{"formula": "ThCu3", "sg": "Pmmn", "xc": "r2SCAN", "shear modulus μ [GPa]": 18, "E-modulus [GPa]": 50}
{"formula": "tetragonal ordered Ag2Te0.5Se2.5", "sg": "I4/m", "xc": "r2SCAN+rVV10", "shear modulus μ [GPa]": 24, "E-modulus [GPa]": 65}
{"formula": "monoclinic Sc16Co24Ir7Pd", "sg": "C2/m", "xc": "r2SCAN", "shear modulus μ [GPa]": 58, "E-modulus [GPa]": 155}
{"formula": "Magnéli phase V5O9", "xc": "r2SCAN", "shear modulus μ [GPa]": 97, "E-modulus [GPa]": 252}
{"formula": "monoclinic CaPt2In3", "sg": "C2/m", "xc": "r2SCAN", "shear modulus μ [GPa]": 18, "E-modulus [GPa]": 50}
{"formula": "orthorhombic Li3Pd13", "sg": "Amm2", "xc": "r2SCAN", "shear modulus μ [GPa]": 46, "E-modulus [GPa]": 125}
{"formula": "IrSb", "sg": "P63/mmc", "xc": "PBEsol", "shear modulus μ [GPa]": 63, "E-modulus [GPa]": 170}
{"formula": "tetragonal Sr3LaV3O10", "sg": "P4/mmm", "xc": "r2SCAN", "shear modulus μ [GPa]": 91, "E-modulus [GPa]": 231}
{"formula": "tetragonal Nb4Sn3", "sg": "I4/mmm", "xc": "r2SCAN", "shear modulus μ [GPa]": 72, "E-modulus [GPa]": 186}
{"formula": "Tl3AgTe2", "sg": "P21/c", "xc": "r2SCAN+rVV10", "shear modulus μ [GPa]": 10, "E-modulus [GPa]": 28}
{"formula": "tetragonal Ca2AlO3Br", "sg": "P4/nmm", "xc": "r2SCAN", "shear modulus μ [GPa]": 33, "E-modulus [GPa]": 79}
{"formula": "orthorhombic Nb14S5", "sg": "Pnma", "xc": "PBEsol", "shear modulus μ [GPa]": 92, "E-modulus [GPa]": 239}
{"formula": "orthorhombic LaInSe3", "sg": "Pnma", "xc": "r2SCAN+rVV10", "shear modulus μ [GPa]": 35.2, "E-modulus [GPa]": 90.8}
{"formula": "ilmenite-type CuVO3", "sg": "R-3", "xc": "r2SCAN", "shear modulus μ [GPa]": 38, "E-modulus [GPa]": 106}
{"formula": "triclinic La10Bi8O27", "sg": "P1", "xc": "r2SCAN", "shear modulus μ [GPa]": 29, "E-modulus [GPa]": 75}
{"formula": "orthorhombic ScC", "sg": "Pnma", "xc": "r2SCAN", "shear modulus μ [GPa]": 103, "E-modulus [GPa]": 254}
{"formula": "Ag2SnSeS2", "sg": "Cmc21", "xc": "r2SCAN+rVV10", "shear modulus μ [GPa]": 11, "E-modulus [GPa]": 30}
{"formula": "cubic AlTi3N4", "sg": "Pm-3m", "xc": "r2SCAN", "shear modulus μ [GPa]": 200, "E-modulus [GPa]": 487}
{"formula": "monoclinic Co15B16As", "sg": "Cm", "xc": "r2SCAN", "shear modulus μ [GPa]": 114, "E-modulus [GPa]": 302}
{"formula": "Rb3FeS3", "sg": "Cmce", "xc": "r2SCAN", "shear modulus μ [GPa]": 8, "E-modulus [GPa]": 21}
{"formula": "double perovskite Sr2GdRuO6", "xc": "r2SCAN", "shear modulus μ [GPa]": 67, "E-modulus [GPa]": 175}
{"formula": "cubic TiNbRe2", "sg": "Fm-3m", "xc": "r2SCAN", "shear modulus μ [GPa]": 118, "E-modulus [GPa]": 308}
{"formula": "orthorhombic ScPtCd", "sg": "Cmcm", "xc": "r2SCAN", "shear modulus μ [GPa]": 39, "E-modulus [GPa]": 105}
{"formula": "Sc2CoSn6", "sg": "Cmmm", "xc": "r2SCAN", "shear modulus μ [GPa]": 43, "E-modulus [GPa]": 109}
{"formula": "tetragonal Hf4NbC5", "sg": "I4/mmm", "xc": "r2SCAN", "shear modulus μ [GPa]": 205, "E-modulus [GPa]": 487}
{"formula": "trigonal ScTaC", "sg": "P-3m1", "xc": "r2SCAN", "shear modulus μ [GPa]": 56, "E-modulus [GPa]": 148}
{"formula": "LiCuVO4", "sg": "Imma", "xc": "r2SCAN", "shear modulus μ [GPa]": 52, "E-modulus [GPa]": 134}
{"formula": "monoclinic BiSe2", "sg": "C2/m", "xc": "r2SCAN+D4", "shear modulus μ [GPa]": 14, "E-modulus [GPa]": 36}
{"formula": "monoclinic MoAg8Ge7Si8P24", "sg": "Cm", "xc": "r2SCAN", "shear modulus μ [GPa]": 42, "E-modulus [GPa]": 108}
{"formula": "TaGa2", "sg": "Cmcm", "xc": "r2SCAN", "shear modulus μ [GPa]": 98, "E-modulus [GPa]": 241}
{"formula": "orthorhombic ScHfGaGe3", "sg": "Amm2", "xc": "r2SCAN", "shear modulus μ [GPa]": 71, "E-modulus [GPa]": 173}
{"formula": "cubic Tb4Ir7Ge6", "sg": "Im-3m", "xc": "r2SCAN", "shear modulus μ [GPa]": 104, "E-modulus [GPa]": 260}